[r2SCAN+rVV10] zero-bias MIM junction of FE ZrO2(001) (Pca2_1) with Mo(110) on both sides, 8 cation planes thick, bcc Mo strained to fit the film, abrupt single-domain model, polarization counted from cubic fluorite, with 1/2 O removed for each outermost cation at its top interface, polarized away from the top interface, planes counted from the interface that the polarization points away from (remark: not checked against measurements): cation–anion polar displacement along the film normal in cation plane 2 = 0.28 Å, cation–anion polar displacement along the film normal in cation plane 3 = 0.29 Å, cation–anion polar displacement along the film normal in cation plane 4 = 0.29 Å, cation–anion polar displacement along the film normal in cation plane 5 = 0.29 Å, cation–anion polar displacement along the film normal in cation plane 6 = 0.30 Å, cation–anion polar displacement along the film normal in cation plane 7 = 0.29 Å